formula  system  method  remark  result
Mg + Nb system (two neutral atoms in free space)  lowest state found, V(r)/(Z_1Z_2e²/4πε_0r)  scalar-relativistic r2SCAN  not checked against measurements  interatomic screening function at 1.1 Å separation 0.0102; interatomic screening function at 1.2 Å separation 0.00753; interatomic screening function at 1.3 Å separation 0.00549; interatomic screening function at 1.4 Å separation 0.00404; interatomic screening function at 1.5 Å separation 0.00300; interatomic screening function at 1.6 Å separation 0.00222
electron-induced cleavage of a free Pt(CO)2(PH3) molecule into neutral Pt(CO)(PH3), the CO⁺ fragment ion and 2 outgoing electrons  -  ωB97M-V//ωB97X-D3(BJ)  not checked against measurements  thermodynamic threshold (T = 0 K) 15.19 eV
Si  defect pair of substitutional carbon and an interstitial carbon atom, charge 0, spin 1, about D2d symmetry, nucleus: Si with 1 C at 1.90 Å and 3 Si at 2.35 to 2.43 Å, 1.9 Å from the atom with the most spin, mean of 4 alike  r2SCAN on HSE06 geometries  the isotropic part lacks core polarization  isotropic hyperfine constant a(²⁹Si) -42.8 MHz; axial spin-dipolar term b of the ²⁹Si A-tensor (A∥ = a_iso + 2b) -2.80 MHz
a-InGaZnO4 cooled at a rate of 270 × 10¹² K/s  O atom (bonded to 2 In, 1 Ga and 1 Zn; 3.06 Å from the defect) at an O vacancy holding one H (charge -1; as H on metal; the missing O was bonded to 2 In and 2 Ga; nearest metals Ga at 2.1 Å, In at 2.4 Å, Ga at 2.4 Å, In at 2.8 Å and In at 3.2 Å)  LAK on r2SCAN geometries  such values missed their lab check; a learned potential made the glass; it may ionize in a larger cell; metals trap two of the electrons, and in HSE06 such forms are almost never as stable as charge +1; includes a lasting rearrangement of the glass  nuclear quadrupole coupling constant C_Q of ¹⁷O -1.70 MHz
AlCl2I adsorbate on Al3Ta(110), Al-terminated  -  optB88-vdW//rev-vdW-DF2  the same calculation in rev-vdW-DF2 missed its lab check on binding energies  harmonic Gibbs free energy of adsorption at 10 Pa and 200 °C -1.07 eV; harmonic Gibbs free energy of adsorption at 10 Pa and 300 °C -0.80 eV; harmonic Gibbs free energy of adsorption at 10 Pa and 400 °C -0.53 eV
free-standing HfO2 slab (parent phase: tetragonal P42/nmc, orientation: (110), cation layers: 6)  planes indexed in a 3.6 Å × 3.6 Å × 5.2 Å cell, peroxide-type O adatom coverage of 1 per 26 Å² cell on each face  r2SCAN+rVV10  not checked against measurements; it may have no barrier to the lower form; only metastable  d_1,2 (cation layers numbered from the surface, mean of both surfaces) 2.561 Å; d_2,3 (cation layers numbered from the surface, mean of both surfaces) 2.558 Å; d_3,4 (cation layers numbered from the surface, mean of both surfaces) 2.525 Å
arsenic-doped 4H-SiC (P6_3mc) with [As_C] = 3.8×10²⁰ cm⁻³ (0.781% of that sublattice)  neutral dopants periodically arranged on hexagonal sites (4 Si neighbors, symmetry 3m), undoped lattice constants from r2SCAN, SOC omitted  TASK on r2SCAN geometries  not checked against measurements; another form is close in energy, and other methods may prefer it  Fermi level relative to the conduction band minimum of the undoped host at the same electron concentration with a jellium background 0.246 eV
aqueous-phase deprotonation step [NbO(OH)3(H2O)2] → [NbO(OH)4(H2O)]⁻ + H⁺  -  PBE0-D3(BJ)/SMD//B3LYP-D4 with 12 explicit outer waters  the same calculation in ωB97M-V/SMD missed its lab check; the method's mean absolute error on like measurements is 2.2 log units  acid dissociation constant (pKa) at 25 °C 5.0
gas-phase reaction Ni(acac)2 + HF → NiF(acac) + Hacac  acac: acetylacetonato  r2SCAN-D4//PBE0-D3(BJ)  not checked against measurements; a ground state's spin is unsure; the program warned about an electronic state  reaction enthalpy at 298 K 95.8 kJ/mol
Al2O3  O knock-on, corundum structure, PKA coordinated by 4 Al, 190-atom supercell, T = 0 K, recoil direction about 3° from [10-10] and 39° from the direction to a bonded neighbor, impact parameter 0.2 Å with the O atom 2.9 Å ahead  r2SCAN molecular dynamics  -  peak kinetic energy of any non-PKA atom (11.9 eV recoil) 1.4 eV; peak kinetic energy of any non-PKA atom (14.3 eV recoil) 1.6 eV; peak kinetic energy of any non-PKA atom (17.2 eV recoil) 2.4 eV; peak kinetic energy of any non-PKA atom (20.6 eV recoil) 3.2 eV; peak kinetic energy of any non-PKA atom (24.8 eV recoil) 3.4 eV; peak kinetic energy of any non-PKA atom (29.7 eV recoil) 3.1 eV
the gas-phase dissociative electron attachment e⁻ + MoF3Cl2 → MoF2Cl2 + F⁻  -  B2GP-PLYP-D3(BJ)//ωB97X-D3(BJ)  not checked against measurements  thermodynamic threshold (T = 0 K) 0.36 eV
Ni_4 on α-cristobalite SiO2(101) with 4.9 F/nm²  most stable cluster geometry obtained, surface reaction not included  PBEsol  the same calculation in r2SCAN+rVV10 missed its lab check; an atom lies within the surface; includes the cost of raising sunken adatoms to the surface; rests on an intact structure that is metastable against reacting with the surface  energy required to detach a single atom from the cluster onto the bare surface as an isolated adatom 2.14 eV